Computed values

A15 Ta<sub>3</sub>Sb
functional: PET-OMAD-S (machine-learned potential)
ΔE<sub>f</sub>: -0.1 eV atom⁻¹

WSSe, two-dimensional (2D) nanosheet, parallel bilayer, Se-on-S stacking
functional: LDA+SOC
remark: doubtful
conduction band minimum below the vacuum level: 5.0 eV